Calculated properties

With r²SCAN, we obtain for Ti2Cd intermetallic (#139) a formation energy per atom of -0.09 eV per atom. Calculations on Li8O(BO3)2 (#2) with r²SCAN yield a formation energy per atom of -2.31 eV per atom. With r²SCAN, we obtain for AgBO2 (silver metaborate) (#122) a formation energy per atom of -1.55 eV per atom. With GGA-PBE, we obtain for Ho5Tl3 intermetallic (#140) a formation energy per atom of -0.30 eV per atom. Calculations on Ca3Ga4Al5 (P4/mmm) with r²SCAN yield a formation energy per atom of -0.21 eV per atom. Calculations on U2ReIr intermetallic (#25) with r²SCAN yield a formation energy per atom of -0.23 eV per atom. Calculations on scandium tungsten boride (ScWB4) (#71) with GGA-PBE yield a formation energy per atom of -0.66 eV per atom. Calculations on Cu5Te3 (R-3m) with rev-vdW-DF2 yield a formation energy per atom of 0.07 eV per atom. Calculations on WFe2 (Fd-3m) with GGA-PBE yield a formation energy per atom of -0.01 eV per atom. Calculations on radium manganese chloride (Ra2MnCl6) (#147) with r2SCAN+U yield a formation energy per atom of -2.46 eV per atom. With GGA-PBE, we obtain for thallium samarium sulfide (TlSmS2) (#166) a formation energy per atom of -1.48 eV per atom. With HSE, we obtain for potassium osmium oxide (KOsO4) (#88) a formation energy per atom of -1.21 eV per atom. Calculations on Ca2Tb3Si3 (P63/mcm) with r²SCAN yield a formation energy per atom of -0.67 eV per atom. With r2SCAN+D4, we obtain for HfH2(BH4) (#50) a formation energy per atom of -0.22 eV per atom. Calculations on CePd6Bi (P4/mmm) with r²SCAN yield a formation energy per atom of -0.52 eV per atom. With r2SCAN+rVV10, we obtain for CsCu3Se3 (Pm-3n) a formation energy per atom of -0.55 eV per atom.